{"formula": "FePtPd2Ni2(100) surface", "sg": "C2", "case": "8.7 Å thick", "xc": "DFT (PBEsol)", "net magnetic moment μ [μB per atom]": 0.90}
{"formula": "NbMn", "case": "thin (010)-oriented layer, ~11 Å thick ({110} of the parent cubic lattice), outermost Mn replaced by Fe", "xc": "DFT (PBE)", "net magnetic moment μ [μB per atom]": 0.37}
{"formula": "VSnS2Se2", "case": "nanosheet", "xc": "DFT (PBE)", "net magnetic moment μ [μB per atom]": 0.15}
{"formula": "CoMnAs2(100) surface", "sg": "Pmn2_1", "case": "5.2 Å thick", "xc": "DFT-LDA", "net magnetic moment μ [μB per atom]": 0.78}
{"formula": "Na2CuO2", "sg": "Immm", "xc": "r2SCAN meta-GGA", "net magnetic moment μ [μB per atom]": 0.20}
{"formula": "Al2MnCu", "sg": "P4/mmm", "case": "(110) surface, 7.9 Å film", "xc": "r2SCAN meta-GGA", "net magnetic moment μ [μB per atom]": 0.75}
{"formula": "PdNi3(110) surface", "sg": "Pmmm", "case": "8.3 Å thick", "xc": "DFT (PBEsol)", "net magnetic moment μ [μB per atom]": 0.60}
{"formula": "L10 MnGa(110) surface", "sg": "P4/mmm", "case": "7.5 Å thick", "xc": "DFT-LDA", "net magnetic moment μ [μB per atom]": 1.18}